Within r²SCAN+rVV10, the band of the C-C stretch of CH3 bonded to C (mixed with the rock of CH3 bonded to C; the 3rd highest in wavenumber of 3 such; 4 modes per cell) at the reacting site after the step Si-H* + Hf(NEt2)4 → Si-Hf(NEt2)3* + HNEt2 on dimerized Si(100) slab (2×1 reconstruction, one terminal H per dimer atom) (cell area 1.2 nm²) (remark: not checked against measurements; the product may have lower forms) is found to have an IIR per cell (E ⊥ surface) of 1.7 km/mol.
Within DFT-PBEsol, the band of the antisymmetric Si-C stretch of CH3 bonded to Si (mixed with the rock of CH3 bonded to Si; one mode per cell) at the reacting site after the step O-H* + SiMe3(NMe2) → O-SiMe3* + HNMe2 on α-cristobalite SiO2(101) with 2.4 OSiMe3 and 2.4 OH per nm² (1.6 nm² cell) (remark: not checked against measurements; one of several forms of this termination; the product may have lower forms) is found to have an IIR per cell (E ⊥ surface) of 0.4 km/mol.